Crystal; Space group; Case; Method; Remark; Result
dimerized Si(100) (2×1) fully covered by NH₂/H pairs, one per dimer, with the NH₂ groups in line along one side of the row; -; "C atom (bonded to 3 H and C; one of 3 alike) of intact adsorbed GaEt3, at a coverage of 0.85/nm²"; r2SCAN on r2SCAN+rVV10 geometries; -; "Bader charge of C (ground state) 0.04 e; Bader charge of C (with the core hole, counting its charge) -1.08 e; adsorbate's gain of Bader electrons with the core hole (which overstates the charge transfer) 0.07; range of the initial-state C 1s shifts over the like atoms (highest less lowest) 0.13 eV"
4H-silicon carbide; -; interstitial Rh atom (Rhᵢ), polytype 4H, total charge Q = -1; r²SCAN; -; "Bader charge of C (mean over 4 atoms 2.1 Å from the defect's centre) -2.51 e; Bader charge of Si (mean over 6 atoms 2.3 Å from the defect's centre) 2.64 e; Bader charge of C (mean over 5 atoms 3.6 Å from the defect's centre) -2.75 e; Bader charge of Si (mean over 3 atoms 3.8 Å from the defect's centre) 2.78 e; Bader charge of Si (one atom 3.9 Å from the defect's centre) 2.78 e; Bader charge of C (mean over 4 atoms 4.8 Å from the defect's centre) -2.75 e"
fluorinated monoclinic HfO₂(001) surface with 7.6 bridging F atoms per nm²; -; "C atom (in C2H5O; bonded to 3 H and C) of reacted Si(OEt)4 (split into C6H15O3Si (on Hf and O) and C2H5O (on Hf)), at a coverage of 0.95/nm²"; r2SCAN on r2SCAN+rVV10 geometries; "one of several forms of this termination; the surface is metastable, as it has a lower form; other products may be lower"; "Bader charge of C (ground state) 0.04 e; Bader charge of C (with the core hole, counting its charge) -1.09 e; adsorbate's gain of Bader electrons with the core hole (which overstates the charge transfer) 0.15"
β-Si₃N₄(0001) surface with 6.0 NH₂ and 6.0 NH groups per nm²; -; "C atom (in C4H13N2Si; bonded to N and 3 C) of the adsorbed product of the step N-SiH2(NHtBu)* + NH2 → N-SiH(NH2)(NHtBu)* + H (earlier: SiH2(NHtBu)2 binds at N-H and loses NHtBu as tBuNH2), at a coverage of 0.67/nm²"; r2SCAN on r2SCAN+rVV10 geometries; the product may have lower forms; "Bader charge of C (ground state) 0.45 e; Bader charge of C (with the core hole, counting its charge) -0.68 e; adsorbate's gain of Bader electrons with the core hole (which overstates the charge transfer) 0.11"
clean Mo(110); -; "C atom (bonded to H and 2 C, and to 3 Mo of the surface; one of 2 alike) of intact adsorbed NiCp2, at a coverage of 0.89/nm²"; r2SCAN on r2SCAN+rVV10 geometries; "partly dissociated, with a bond stretched by over 18%; at best metastable, as a reacted form is lower"; "Bader charge of C (ground state) -0.35 e; Bader charge of C (with the core hole, counting its charge) -1.19 e; adsorbate's gain of Bader electrons with the core hole (which overstates the charge transfer) 0.83"
bare, unpassivated (100) TiN; -; "C atom (in C4H10Ga; bonded to 3 H and C; one of 2 alike) of the adsorbed product of the step GaEt3 → GaEt2* + Et*, at a coverage of 0.86/nm²"; r2SCAN on r2SCAN+rVV10 geometries; "the product may have lower forms; the hole is probably overscreened in this small cell; a charge-transfer final state, so the main line may lie higher"; "Bader charge of C (with the core hole, counting its charge) -1.08 e; adsorbate's gain of Bader electrons with the core hole (which overstates the charge transfer) 0.67"
adsorbate-free β-Ga₂O₃(010); -; "C atom (bonded to 3 F and C; C-F 1.33 to 1.35 Å, C-C 1.55 Å) of intact adsorbed hexafluoroacetylacetone (enol), at a coverage of 0.73/nm²"; r2SCAN on r2SCAN+rVV10 geometries; "the surface is metastable, as it has a lower form; at best metastable, as a reacted form is lower; a bond of the surface opens"; "Bader charge of C (ground state) 1.86 e; Bader charge of C (with the core hole, counting its charge) 0.92 e; adsorbate's gain of Bader electrons with the core hole (which overstates the charge transfer) 0.19"
clean (010) face of orthorhombic NiSi (Pnma, shortest axis b); -; "C atom (bonded to 3 H and N; one of 6 alike) of intact adsorbed ZrCp(NMe2)3, at a coverage of 0.44/nm²"; r2SCAN on r2SCAN+rVV10 geometries; "the thin slab distorts; the surface is metastable, as it has a lower form; partly dissociated, with a bond stretched by over 18%; a charge-transfer final state, so the main line may lie higher"; "Bader charge of C (with the core hole, counting its charge) -0.77 e; adsorbate's gain of Bader electrons with the core hole (which overstates the charge transfer) 0.55"
dimerized Ge(100) (2×1) fully covered by OH/H pairs, one per dimer, with the OH groups in line along one side of the row; -; "C atom (in C2H6In; bonded to 3 H and In; one of 2 alike) of the adsorbed product of the step O-H* + InMe3 → O-InMe2* + CH4, at a coverage of 0.78/nm²"; r2SCAN on r2SCAN+rVV10 geometries; the product may have lower forms; "Bader charge of C (ground state) -0.32 e; Bader charge of C (with the core hole, counting its charge) -1.19 e; adsorbate's gain of Bader electrons with the core hole (which overstates the charge transfer) 0.13"
bare Cu(111); -; "C atom (bonded to H, 2 C and Zr; one of 5 alike) of intact adsorbed ZrCp(NMe2)3, coverage 0.67 per nm²"; r2SCAN on r2SCAN+rVV10 geometries; a charge-transfer final state, so the main line may lie higher; "Bader charge of C (with the core hole, counting its charge) -1.28 e; adsorbate's gain of Bader electrons with the core hole (which overstates the charge transfer) 0.71"
iridium oxide; P4₂/mnm, tetragonal; C hopping between interstitial positions, C substitutional on an O site by kick-out in the ground state, highest saddle of 3D migration, C coordinated by 3 O; r²SCAN; -; "Bader charge of C 1.90 e; Bader volume of C 3.0 Å³"
bare Ru(0001); -; C atom (bonded to H and 2 C) of intact adsorbed HfCp2Me2, coverage 0.99 per nm²; r2SCAN on r2SCAN+rVV10 geometries; partly dissociated, with a bond stretched by over 18%; "Bader charge of C (ground state) -0.08 e; Bader charge of C (with the core hole, counting its charge) -1.25 e; adsorbate's gain of Bader electrons with the core hole (which overstates the charge transfer) 0.89"
hydroxylated monoclinic ZrO₂(-111) surface (4.5 bridging OH/nm²); -; C atom (bonded to 3 C and Pt) of intact adsorbed Pt(MeCp)Me3, at a coverage of 0.75/nm²; r2SCAN on r2SCAN+rVV10 geometries; -; "Bader charge of C (ground state) -0.07 e; Bader charge of C (with the core hole, counting its charge) -1.20 e; adsorbate's gain of Bader electrons with the core hole (which overstates the charge transfer) 0.09"
bare GaAs(110); -; "C atom (bonded to 3 H and N; one of 6 alike) of intact adsorbed SiH(NMe2)3, coverage 0.74 per nm²"; r2SCAN on r2SCAN+rVV10 geometries; -; "Bader charge of C (ground state) 0.37 e; Bader charge of C (with the core hole, counting its charge) -0.75 e; adsorbate's gain of Bader electrons with the core hole (which overstates the charge transfer) 0.12; range of the initial-state C 1s shifts over the like atoms (highest less lowest) 0.39 eV"
monoclinic HfO₂(001) film with Ti₃AlC(001) top and bottom electrodes; -; "C atom (bonded to 6 Ti at 2.01 to 2.16 Å; 4.1 Å from the defect's centre; 2.0 Å into the electrode from the electrode's outer plane) at F on C's site (2.1 Å into the electrode from the electrode's outer plane) in a stack"; r²SCAN; "one small model of the interface; includes a wider rearrangement of the stack; the stack's own moments are left out"; Bader charge of C (ground state) -2.30 e
amorphous Ta₂O₅ with a surface OH density of 4.7 nm⁻²; -; "C atom (in C8H19N2Ta; bonded to 3 H and C; one of 5 alike) of the adsorbed product of the step O-H* + O-Ta(NtBu)(NEt2)2* → (O)2Ta(NtBu)(NEt2)* + HNEt2 (earlier: Ta(NtBu)(NEt2)3 binds at O-H and loses NEt2 as HNEt2), at a coverage of 0.79/nm²"; r2SCAN on r2SCAN+rVV10 geometries; "one small patch, and a learned potential made the glass; the surface is metastable, as it has a lower form; the product may have lower forms"; "Bader charge of C (ground state) 0.05 e; Bader charge of C (with the core hole, counting its charge) -1.09 e; adsorbate's gain of Bader electrons with the core hole (which overstates the charge transfer) 0.11; range of the initial-state C 1s shifts over the like atoms (highest less lowest) 0.29 eV"